Simulation summary

- Y$_{3}$Pt$_{4}$Si$_{4}$ [Immm], (1 1 4) face: the study of adsorption in HSE06 (starting from r²SCAN's structures) adsorption energy of CO by HSE06 -1.187 eV
- ordered Ge$_{0.5}$Si$_{0.5}$S$_{2}$ [I222], (1 1 0) face, slab: large: the study of adsorption in HSE06 (starting from r²SCAN's structures) adsorption energy of CO by HSE06 -0.01 eV
- CaHf$_{2}$Ir$_{3}$ [P4/mmm], (1 1 0) face: the study of adsorption in HSE06 (starting from r²SCAN's structures) adsorption energy of CO by HSE06 -2.607 eV
- Hf2ZrC2 [R-3m], (0001) surface: the study of adsorption in HSE06 (starting from r²SCAN's structures) adsorption energy of CO by HSE06 -2.751 eV
- Mg4CdTe5 [I-4], (120) surface, slab: large: the study of adsorption in HSE06 (starting from r²SCAN+rVV10's structures) adsorption energy of CO by HSE06 -0.37 eV
- MnTa$_{4}$C$_{2}$S$_{4}$ [R$\bar{3}$m], (0001) face, slab: large: the study of adsorption in HSE06 (starting from r²SCAN+rVV10's structures) adsorption energy of CO by HSE06 0.01 eV
- tetragonal thallium indium telluride, (1 1 0) face: the study of adsorption in HSE06 (starting from r²SCAN+rVV10's structures) adsorption energy of CO by HSE06 -0.03 eV
- AgIn3As2S2 [P-4m2], (001) surface: the study of adsorption in HSE06 (starting from r²SCAN+rVV10's structures) adsorption energy of CO by HSE06 -0.06 eV
- MgBe$_{2}$P$_{2}$ [P$\bar{3}$m1], (0001) face: the study of adsorption in HSE06 (starting from r²SCAN+rVV10's structures) adsorption energy of CO by HSE06 -0.47 eV
- delafossite LuAgO$_{2}$, (01$\bar{1}$2) face: the study of adsorption in HSE06 (starting from r²SCAN's structures) adsorption energy of CO by HSE06 -0.26 eV
- MgPa$_{2}$O$_{6}$ [Immm], (1 0 1) face: the study of adsorption in HSE06 (starting from r²SCAN's structures) adsorption energy of CO by HSE06 -0.26 eV
- YPS4 [I41/acd], (101) surface: the study of adsorption in HSE06 (starting from r²SCAN+rVV10's structures) adsorption energy of CO by HSE06 -0.43 eV